Within B2GP-PLYP-D3(BJ)//ωB97X-D3(BJ), the gas-phase dissociative electron attachment e⁻ + Zr(OMe)3(SMe) → Zr(OMe)2(SMe)⁻ + OCH3 (remark: not checked against measurements) is found to have a thermodynamic energy threshold E_thr at 0 K of 4.58 eV.
Within PBE0-D3(BJ)//ωB97X-D3(BJ), the dissociative attachment of a free electron to MnOCl (gas phase, products MnCl⁻ and O) (remark: not checked against measurements) is found to have a thermodynamic energy threshold E_thr at 0 K of 2.73 eV.
the gas-phase dissociative ionization e⁻ + GeEtCl → GeEt + Cl⁺ + 2 e⁻ was studied in r2SCAN-D4//ωB97X-D3(BJ) (remark: not checked against measurements), where its thermodynamic energy threshold E_thr at 0 K equals 17.22 eV.
Within B2GP-PLYP-D3(BJ)//ωB97X-D3(BJ), dissociative electron ionisation of isolated Fe(C4H6)(CO)2 (products: Fe(C4H6)(CO), CO⁺, 2 e⁻) (ligand: butadiene) (remark: not checked against measurements; a ground state's spin is unsure; spin-contaminated) is found to have a thermodynamic energy threshold E_thr at 0 K of 15.15 eV.
the gas-phase dissociative ionization e⁻ + Ag(MeCp) → Ag + MeCp⁺ + 2 e⁻ was studied in B2GP-PLYP-D3(BJ)//ωB97X-D3(BJ) (remark: not checked against measurements; a ground state's spin is unsure), where its thermodynamic energy threshold E_thr at 0 K equals 9.40 eV.
Within PBE0-D3(BJ)//ωB97X-D3(BJ), the gas-phase ion-pair formation e⁻ + i-C3F7OCH3 → i-C3F7⁻ + OCH3⁺ (rearranged) + e⁻ (parent molecule: heptafluoroisopropyl methyl ether) (remark: not checked against measurements) is found to have a thermodynamic energy threshold E_thr at 0 K of 8.65 eV.
Within ωB97M-V//ωB97X-D3(BJ), the gas-phase dissociative electron attachment e⁻ + PHMe2 → PHMe⁻ + CH3 (remark: not checked against measurements) is found to have a thermodynamic energy threshold E_thr at 0 K of 2.25 eV.
Within r2SCAN-D4//ωB97X-D3(BJ), the gas-phase dissociative ionization e⁻ + WCp(CO)2 → W(CO)2⁺ + Cp + 2 e⁻ (remark: not checked against measurements; a ground state's spin is unsure) is found to have a thermodynamic energy threshold E_thr at 0 K of 12.13 eV.
the gas-phase ion-pair formation e⁻ + 1-C4H8 → CH2CHCH2CH2⁺ (rearranged) + H⁻ + e⁻ (parent molecule: 1-butene) was studied in CCSD(T)//ωB97X-D3(BJ) (remark: not checked against measurements), where its thermodynamic energy threshold E_thr at 0 K equals 10.30 eV.
Within B2GP-PLYP-D3(BJ)//ωB97X-D3(BJ), the gas-phase dissociative ionization e⁻ + SnCl2(py) → SnCl(py) + Cl⁺ + 2 e⁻ (py: pyridine) (remark: not checked against measurements) is found to have a thermodynamic energy threshold E_thr at 0 K of 16.97 eV.
Within PBE0-D3(BJ)//ωB97X-D3(BJ), the gas-phase DEA reaction e⁻ + MoS → Mo⁻ + S (remark: not checked against measurements) is found to have a thermodynamic energy threshold E_thr at 0 K of 3.33 eV.
Within PBE0-D3(BJ)//ωB97X-D3(BJ), the gas-phase ion-pair formation e⁻ + GeMe3(OiPr) → GeMe2(OiPr)⁺ + CH3⁻ + e⁻ (remark: not checked against measurements) is found to have a thermodynamic energy threshold E_thr at 0 K of 9.55 eV.
Within PBE0-D3(BJ)//ωB97X-D3(BJ), the gas-phase dissociative ionization e⁻ + GeCl2(NMe2) → GeCl2⁺ + NMe2 + 2 e⁻ (remark: not checked against measurements) is found to have a thermodynamic energy threshold E_thr at 0 K of 11.28 eV.
the gas-phase dissociative ionization e⁻ + RuCpH(CO)2 → RuCp(CO)2⁺ + H + 2 e⁻ was studied in ωB97M-V//ωB97X-D3(BJ) (remark: not checked against measurements), where its thermodynamic energy threshold E_thr at 0 K equals 9.94 eV.
Within PBE0-D3(BJ)//ωB97X-D3(BJ), the dissociation of an isolated CH3CF2CH3 molecule into CH3CFCH3 and F⁻ upon capture of a free electron (parent molecule: 2,2-difluoropropane) (remark: not checked against measurements) is found to have a thermodynamic energy threshold E_thr at 0 K of 1.80 eV.
the gas-phase dissociative electron attachment e⁻ + Ru(allyl)Cl(CO)2 → Ru(allyl)(CO)2 + Cl⁻ was studied in ωB97M-V//ωB97X-D3(BJ) (remark: not checked against measurements), where its thermodynamic energy threshold E_thr at 0 K equals -0.51 eV.